Task: estimate the HSE06 result for Cd substituting for Ti in antiferrodistortive strontium titanium trioxide (charge -1, spin 1/2, about C1 symmetry, nucleus: O with 1 Ti at 1.81 Å, 1 Cd at 2.14 Å and 4 Sr at 2.58 to 3.04 Å, 5.01 Å from the atom with the most spin) (remark: this charge is never the stable one; some of the distortion may be the host's own).
Answer: a_iso(¹⁷O) -4.08 MHz, A_dip(¹⁷O) (A∥ = A_iso + 2A_dip) -2.13 MHz, ¹⁷O nuclear quadrupole coupling e²Qq/h -1.49 MHz, η 0.24, site spin magnetisation (Voronoi-cell integration) 0.011 electrons and local s-channel spin population (PAW-sphere projection) 0.001 electrons

Task: estimate the ωB97M-V on a saddle from the learned potential OrbMol-v2 result for the gas-phase ligand exchange Pt(CH3)3Cp + Zn(C2H5)2 → Pt(C2H5)(CH3)2Cp + Zn(C2H5)(CH3) (remark: not checked against measurements; DFT didn't confirm this saddle).
Answer: saddle-point electronic energy relative to the reactant asymptote on the singlet PES (step 1 of 2) 151.2 kJ/mol

Task: estimate the r²SCAN molecular dynamics result for a recoiling S atom in MoS2 (2H polytype, bonded to 3 Mo, 150-atom cell at 0 K, at r2SCAN+rVV10's lattice, kicked along [-1 0.04 0.96 0.42], 4° from pointing at a bonded neighbour, on a line that passes 0.2 Å from the Mo atom 2.4 Å ahead).
Answer: maximum kinetic energy of any atom other than the PKA at a recoil energy of 6.91 eV 3.1 eV, maximum kinetic energy of any atom other than the PKA at a recoil energy of 11.9 eV 5.9 eV, maximum kinetic energy of any atom other than the PKA at a recoil energy of 17.2 eV 9.1 eV, maximum kinetic energy of any atom other than the PKA at a recoil energy of 20.6 eV 11.3 eV, maximum kinetic energy of any atom other than the PKA at a recoil energy of 22.6 eV 12.5 eV and maximum kinetic energy of any atom other than the PKA at a recoil energy of 24.8 eV 13.9 eV

Task: estimate the RPBE//rev-vdW-DF2 result for the reaction HCHO* → CH2* + O* on Al-terminated D023-ZrAl3(110).
Answer: activation barrier relative to the adsorbed reactant 0.87 eV and apparent activation energy relative to the gas-phase reactant -0.47 eV

Q: What does PBEsol ΔSCF on r²SCAN geometries give for an O atom (bonded to 1 Si at 1.72 Å and 2 Al at 1.84 Å; bonded to the added Si; 3.9 Å into the amorphous Al2O3 from the electrode's outer plane) at Si on Al's site (2.9 Å into the amorphous Al2O3 from the electrode's outer plane) in a stack of a-Al2O3 between two TaN(001) contacts (4.8 extra O/nm²) (remark: atoms' shifts narrowly missed their lab check; one small model of the interface; the stack has a lower, rebuilt form; the oxide's binding energies are probably too high)?
A: The O 1s CEBE (zero at EF, scale calibrated to one measured line) is 533.38 eV.

Task: estimate the LAK on r²SCAN geometries result for a Zn atom (with a share of the trapped electrons; neighbours O at 1.96, 2.01 and 2.21 Å; nearest metal Ga at 2.38 Å; 1.82 Å from the defect) at an O vacancy with one H 4.0 Å away (charge -1; as H on metal; the missing O was bonded to 2 Ga and 2 Zn; the metals nearest to the vacant site are Ga at 1.3 Å, Zn at 1.8 Å, Zn at 2.1 Å, Zn at 3.2 Å and Zn at 3.4 Å) in amorphous Ga-Zn-O with Ga:Zn = 1:1 (remark: such values missed their lab check; a learned potential made the glass; metals trap two of the electrons).
Answer: nuclear quadrupole coupling constant C_Q of ⁶⁷Zn 21.4 MHz and quadrupole asymmetry parameter η 0.73

Q: What does TASK on r²SCAN+rVV10 geometries give for 2H-MoS2 (P63/mmc) with Se on 6.25% of the S sites (2.3×10²¹ cm⁻³) (bulk layered crystal, periodic array of neutral dopants, at the undoped r2SCAN+rVV10 lattice, no spin-orbit coupling) (remark: not checked against measurements)?
A: The free-carrier-to-dopant ratio n_free/N_dop (carriers in host bands) is 0.00.

Task: estimate the HISS result for O_i point defect near the interface of a-HfO2 on a-SiO2 (5.3 Å into the amorphous HfO2 from interface 1, bonded to 2 O at charge +2, bonded to 3 Hf at charge -2, Fermi level at the VBM of amorphous HfO2, against O2 molecules) (remark: one site in one model; the defect moves or rebonds away from this site; not converged with the cell's size; not checked against measurements).
Answer: E_form(q = 0) 1.06 eV

Q: What does harmonic transition-state theory on optB88-vdW//rev-vdW-DF2 give for the reaction Si2Cl6* → SiCl2SiCl3* + Cl* on Si-terminated CoSi2(111) precovered with 5.4 CH2CHCH2 per nm² (1.12 nm² cell) (remark: the same calculation in rev-vdW-DF2 missed its lab check on clean surfaces' barriers; the surface itself rearranges; the barrier may be too high, as the path starts above the reactants' lowest state; the layer rearranges into a higher form than its reference, and a lower one may exist; the barrier may be too low, as DFT didn't follow the whole path; may be too fast, as any rise to the separated fragments isn't counted)?
A: The 200 °C forward rate constant, log10(k/s⁻¹) is -0.1, the 300 °C forward rate constant, log10(k/s⁻¹) is 2.2 and the 400 °C forward rate constant, log10(k/s⁻¹) is 3.8.

Q: What does ωB97X-D3(BJ) give for the TS of the ligand exchange AlH(CH3)2(g) + SiCl(CH3)3(g) → AlH(CH3)Cl(g) + Si(CH3)4(g) (singlet path)?
A: The bond-breaking Al···C distance is 2.03 Å, the Mayer bond index of the breaking Al···C bond is 0.75, the bond-breaking Si···Cl distance is 2.50 Å, the Mayer bond index of the breaking Si···Cl bond is 0.48, the Al···Cl separation in the nascent bond is 2.26 Å and the forming-bond Al-Cl Mayer BO is 0.67.

Task: estimate the G0W0@ωB97X-D3(BJ)//ωB97X-D3(BJ) result for gaseous Ge(dmae)2 (name: bis(2-dimethylaminoethoxo)germanium).
Answer: vertical ionization energy from occupied level 7 (counted from the HOMO, degenerate levels as one) 11.2 eV, vertical ionization energy from occupied level 8 (counted from the HOMO, degenerate levels as one) 12.6 eV, vertical ionization energy from occupied level 9 (counted from the HOMO, degenerate levels as one) 12.9 eV, vertical ionization energy from occupied level 10 (counted from the HOMO, degenerate levels as one) 13.3 eV, vertical ionization energy from occupied level 11 (counted from the HOMO, degenerate levels as one) 13.5 eV and vertical ionization energy from occupied level 12 (counted from the HOMO, degenerate levels as one) 14.1 eV

Q: What does HSE06//r²SCAN+rVV10 give for the reaction O(surface) + Cl2(g) → 2 Cl(surface) + 1/2 O2(g) on hexagonal La2O3(0001), originally bare, after O-to-Cl substitution of 3.3 O per nm² at 2 Cl per replaced O (1.20 nm² cell) (remark: not checked against measurements; a rebuilt layer, which a real surface needn't reach)?
A: The integral reaction energy at this coverage, averaged from zero coverage is -2.44 eV.

Task: estimate the ωB97M-V//r²SCAN+rVV10 result for the ligand transfer F* + SiCl(CH3)3 → Cl* + SiF(CH3)3, which hands Cl to a top Al atom (originally bonded to 3 O and 3 F) on fluorinated α-Al2O3(0001), θ(F) = 15.3 nm⁻² (1.37 nm² cell) (remark: not checked against measurements; a surface atom is also pulled from its site).
Answer: reaction energy with products still adsorbed, relative to the separated reactants 1.37 eV

Q: What does LAK with a full core hole on r²SCAN geometries give for an O atom (neighbours Ga at 1.86 Å (which has 4 O), Ga at 1.95 Å (5 O), Ga at 1.97 Å (4 O)) in a-InGaZnO (In:Ga:Zn = 2:1:1) (defect-free, quenched sample 7, 1 eV broadening, energy scale calibrated to ZnO's measured peak) (remark: such values missed their lab check; a learned potential made the glass)?
A: The E_onset (O K-edge, σ = 0.25 Mb) is 532.60 eV, the E_centroid (O K-edge XAS, 528–548 eV) is 538.66 eV and the O K-edge absorption peak energy (single peak) is 534.6 eV.

Task: estimate the rev-vdW-DF2 result for the reaction NiCp(NO)* → Ni(NO)* + (Cp)* on Ni-terminated δ-Ni2Si(100) (axes b < a < c) precovered with 22.9 Ni per nm² (1.05 nm² cell) (remark: this method missed its lab check on clean surfaces' barriers; the saddle has no imaginary mode on a rigid slab).
Answer: activation barrier relative to the adsorbed reactant 0.18 eV and apparent activation energy relative to the gas-phase reactant -3.61 eV

Q: What does HSE06-D3(BJ)//r²SCAN+rVV10 give for the etch step (*Si)2(*SiCl)GeCl + H(g) → (*Si)(*SiCl)GeHCl + *Si• (H• breaking the Ge-Si back bond, from the Ge side) on Cl-terminated Si0.5Ge0.5(100)-(2×1) with one Cl per dimer atom (at a site with one Ge that starts bonded to Cl at 2.16, Si at 2.40, Si at 2.41 and Si at 2.46 Å, whose 2.41 Å bond breaks, 1.22 nm² cell) (remark: its k-points omit Γ, so the gap may be too wide; one random arrangement of the alloy)?
A: The computed thin-slab energy gap before the reaction step, taking surface states into account is 1.89 eV, the slab valence band maximum (VBM) including surface states, relative to vacuum, before reaction is -6.59 eV, the E_LUMO − E_vac of the slab before reaction is -4.69 eV and the computed Eg of the thin slab with adsorbed products, surface states included is 1.12 eV.

Task: estimate the HSE06 on r²SCAN geometries result for an In atom (bonded to 5 O at 2.05 to 2.29 Å) in a-InGaZnO (In:Ga:Zn = 5:1:6) (defect-free, quenched sample 6) (remark: such values missed their lab check, which had only other elements; a learned potential made the glass; the sign means little, as η is near 1).
Answer: ¹¹⁵In quadrupolar coupling constant C_Q 294 MHz

Q: What does binary-encounter-Bethe (BEB) theory on G0W0 levels//ωB97X-D3(BJ) give for gaseous SiCl3(acac) (name: (acetylacetonato)trichlorosilane) (remark: not checked against measurements)?
A: The 12 eV total electron ionisation (EI) cross-section is 0.817 Å², the 15 eV total electron ionisation (EI) cross-section is 3.77 Å², the 20 eV total electron ionisation (EI) cross-section is 9.92 Å², the 30 eV total electron ionisation (EI) cross-section is 18.9 Å², the 50 eV total electron ionisation (EI) cross-section is 26.5 Å² and the 70 eV total electron ionisation (EI) cross-section is 28.1 Å².

Task: estimate the DD-r²SCAN result for the complex formed by F substituting for O and Hf substituting for Si in quartz (silicon(IV) oxide) in P3221 (net spin 1 μB at charge 0 and 0 μB at charge -1, in a metastable form at charge -1) (remark: it has rearranged away from the named sites; one charge is never the lowest (negative U); such values missed their lab check).
Answer: vertical emission energy for radiative electron capture at charge state 0 1.98 eV, E_opt (vertical), electron photoionization to the conduction band from charge -1 6.14 eV, vertical emission energy for radiative capture of a hole by the defect in charge state -1 4.44 eV and vertical photoionisation energy for hole release from charge state 0 8.60 eV

Q: What does HSE06 give for the complex formed by La substituting for Hf and W substituting for Hf in monoclinic hafnium(IV) oxide (charge -1, spin 1, about C1 symmetry, nucleus: Hf with 7 O at 2.04 to 2.24 Å, 3.38 Å from the atom with the most spin)?
A: The site spin magnetisation (Voronoi-cell integration) is 0.006 electrons and the d contribution to the site's PAW-sphere spin magnetisation is 0.005 electrons.

Task: estimate the r²SCAN-D4//ωB97X-D3(BJ) result for gaseous TiEt4 (name: tetraethyltitanium) (remark: not checked against measurements).
Answer: VIE 8.10 eV, adiabatic ionization potential with rearrangement of the cation 7.22 eV, E(neutral) − E(anion) with both at the neutral equilibrium geometry 0.10 eV, electron affinity (adiabatic) 0.40 eV and vertical detachment energy (VDE) of the anion 0.64 eV

Q: What does r2SCAN give for an O atom (neighbours Zn at 1.95 Å (which has 5 O), Ga at 1.95 Å (5 O), In at 2.06 Å (6 O); 2.4 Å from the defect) at interstitial H (charge -1; as H on metal; nearest metals Ga at 1.7 Å, In at 1.8 Å, Zn at 3.0 Å, In at 3.0 Å and Zn at 3.1 Å) in a-InGaZnO (In:Ga:Zn = 2:1:2) (remark: such values missed their lab check; a learned potential made the glass; usually not the lowest form at this charge; includes a lasting rearrangement of the glass)?
A: The ¹⁷O C_Q is 5.10 MHz and the quadrupole asymmetry parameter η is 0.42.

Q: What does ωB97X-D3(BJ) give for the transition state of the gas-phase oxidative addition MoCp2 + GeH4 → MoH(GeH3)Cp2 (triplet path)?
A: The modulus of the imaginary frequency ω‡ is 199 cm⁻¹, the net Hirshfeld charge on the first reactant moiety is 0.13 e and the net spin population on the first reactant fragment is 1.86.

Task: estimate the r2SCAN result for an extra Al atom in amorphous MgAl2O4 (charge 0, mean over cells) (remark: a learned potential made the glass).
Answer: atoms-in-molecules charge of Al at the migration TS 0.53 e and network deformation energy of the glass in the activated state of the diffusion hop 4.09 eV